Computed values

When orthorhombic Si2GeO6 (space group C222) (biaxially strained by -1% in the (001) plane) is calculated with DFT-r2SCAN, the mean electron effective mass is 0.54 m_e.
We ran MACE-MPA-0+D3(BJ) (machine-learned potential) on tetragonal ordered Ba0.5Sr0.5TiO3 (space group P4/mmm) and found that its volume is 12.4 Å³/atom.